First-principles data

Compound	Symmetry	System	Theory	Remark	Result
bixbyite Sc2O3	-	zirconium replacing scandium, Sc site surrounded by 6 O atoms averaging 2.12 Å away, m_tot(q = 0) = 1 μB, m_tot(q = -1) = 0 μB	HSE	one charge is never the lowest (negative U); such barriers missed their lab check, and real ones can be far lower	ΔEb for electron capture, q = 0 (classical, from potential energy curves along the configuration coordinate) 0.05 eV; Marcus-theory energy barrier to electron capture, initial charge 0 0.06 eV
wurtzite GaN	P63mc	Mg on Ga's site next to a vacancy of Ga, net spin 2 μB at charge -2 and 1 μB at charge -3	HISS	the pair isn't bound at some charges; from an extrapolated curve; such barriers missed their lab check, and real ones can be far lower	height of the crossing point above the initial-state minimum in the configuration coordinate diagram, hole capture at q = -3 1.51 eV
β-Ga2O3	C2/m	pair made of a gallium vacancy defect and an interstitial hydrogen atom, Ga site surrounded by 4 O atoms averaging 1.84 Å away, m_tot(q = +2) = 2 μB, m_tot(q = +1) = 1 μB	HISS	the same atoms are lower as another defect; the carrier changes its orbital on the way; one vibration describes it poorly; such barriers missed their lab check, and real ones can be far lower	ΔEb for electron capture, q = +2 (classical, from potential energy curves along the configuration coordinate) 0.17 eV; Marcus-theory energy barrier to electron capture, initial charge +2 0.24 eV
polar orthorhombic HfO2	Pca2_1	tungsten replacing hafnium, μ_tot(q = -2) = 2 μB, μ_tot(q = -3) = 1 μB	HISS	one charge is never the lowest (negative U); such barriers missed their lab check, and real ones can be far lower	ΔEb for electron capture, q = -2 (classical, from potential energy curves along the configuration coordinate) 0.07 eV; Marcus-theory energy barrier to electron capture, initial charge -2 0.03 eV
InGaZnO4	P2/m	pair made of nitrogen replacing oxygen and an interstitial hydrogen atom, with an ordered cation distribution, O site with local environment 2 Ga + 2 Zn, mean neighbour distance 2.03 Å, net spin moment 1 μB when the charge is +3 and 0 μB when it is +2, in a metastable geometry when it is +2	HSE	one charge is never the lowest (negative U); the pair isn't bound at some charges; such barriers missed their lab check, and real ones can be far lower	ΔEb for electron capture, q = +3 (classical, from potential energy curves along the configuration coordinate) 0.05 eV; Marcus-theory energy barrier to electron capture, initial charge +3 0.08 eV; height of the crossing point above the initial-state minimum in the configuration coordinate diagram, hole capture at q = +2 0.03 eV; Marcus barrier for valence-band hole capture by the +2 charge state 0.04 eV
cubic Y2O3	-	copper replacing yttrium, Y site surrounded by 6 O atoms averaging 2.28 Å away, m_tot(q = -1) = 1 μB, m_tot(q = -2) = 0 μB	HISS	it has rearranged away from the named sites; such barriers missed their lab check, and real ones can be far lower	ΔEb for electron capture, q = -1 (classical, from potential energy curves along the configuration coordinate) 0.09 eV; Marcus-theory energy barrier to electron capture, initial charge -1 0.06 eV
MgO	Fm-3m	Cu on Mg's site, net spin 1 μB at charge 0 and 0 μB at charge -1	r²SCAN	from an extrapolated curve; such barriers missed their lab check, and real ones can be far lower	height of the crossing point above the initial-state minimum in the configuration coordinate diagram, hole capture at q = -1 0.71 eV
wurtzite AlN	P63mc	B on Al's site next to interstitial H, net spin 1 μB at charge 0 and 0 μB at charge -1, in a metastable form at charge 0	HISS	one charge is never the lowest (negative U); from an extrapolated curve; such barriers missed their lab check, and real ones can be far lower	height of the crossing point above the initial-state minimum in the configuration coordinate diagram, hole capture at q = -1 0.67 eV
diamond cubic Si	Fd-3m	Ge on Si's site next to interstitial N, net spin 1 μB at charge 0 and 0 μB at charge -1, in a metastable form at charge -1	HSE	such barriers missed their lab check, and real ones can be far lower	ΔEb for electron capture, q = 0 (classical, from potential energy curves along the configuration coordinate) 0.01 eV; Marcus-theory energy barrier to electron capture, initial charge 0 0.01 eV; Marcus barrier for valence-band hole capture by the -1 charge state 0.87 eV
corundum (Al2O3)	-	nitrogen replacing oxygen, μ_tot(q = +2) = 1 μB, μ_tot(q = +1) = 0 μB	HSE	the spin is unsure; such barriers missed their lab check, and real ones can be far lower	height of the crossing point above the initial-state minimum in the configuration coordinate diagram, hole capture at q = +1 0.05 eV; Marcus barrier for valence-band hole capture by the +1 charge state 0.05 eV
4H-SiC	-	pair made of a silicon-on-carbon antisite defect and an interstitial fluorine atom, quasi-cubic (k) C site, total magnetic moment 1 μB for q = +2 and 0 μB for q = +1, metastable configuration for q = +1	HSE	one charge is never the lowest (negative U); the carrier changes its orbital on the way; from an extrapolated curve; such barriers missed their lab check, and real ones can be far lower	ΔEb for electron capture, q = +2 (classical, from potential energy curves along the configuration coordinate) 0.99 eV; height of the crossing point above the initial-state minimum in the configuration coordinate diagram, hole capture at q = +1 0.05 eV
hexagonal La2O3	P-3m1	Cr on La's site, net spin 1 μB at charge +2 and 2 μB at charge +1	HSE	the carrier changes its orbital on the way; such barriers missed their lab check, and real ones can be far lower	ΔEb for electron capture, q = +2 (classical, from potential energy curves along the configuration coordinate) 1.41 eV; Marcus-theory energy barrier to electron capture, initial charge +2 1.38 eV
argutite (GeO2)	-	iron replacing germanium, μ_tot(q = +1) = 3 μB, μ_tot(q = 0) = 2 μB	HSE	such barriers missed their lab check, and real ones can be far lower	height of the crossing point above the initial-state minimum in the configuration coordinate diagram, hole capture at q = 0 0.08 eV; Marcus barrier for valence-band hole capture by the 0 charge state 0.08 eV
rutile SnO2	P42/mnm	vacancy of O, net spin 0 μB at charge +2 and 1 μB at charge +1	DD-r2SCAN	such barriers missed their lab check, and real ones can be far lower	height of the crossing point above the initial-state minimum in the configuration coordinate diagram, hole capture at q = +1 0.96 eV
rutile TiO2	P42/mnm	Mn on Ti's site, net spin 3 μB at charge 0 and 4 μB at charge -1	HISS	depends on the cell's size; from an extrapolated curve; such barriers missed their lab check, and real ones can be far lower	ΔEb for electron capture, q = 0 (classical, from potential energy curves along the configuration coordinate) 0.27 eV
alpha-quartz SiO2	P3221	vacancy of Si next to interstitial H, net spin 1 μB at charge -2 and 0 μB at charge -3, in a metastable form at charge -2	r²SCAN	one charge is never the lowest (negative U); an unsure charge correction; such barriers missed their lab check, and real ones can be far lower	ΔEb for electron capture, q = -2 (classical, from potential energy curves along the configuration coordinate) 0.89 eV; Marcus-theory energy barrier to electron capture, initial charge -2 1.55 eV